With TPSS, we obtain for B4 magnesium sulfide a hole mass (harmonic mean over directions) of 0.715 m_e.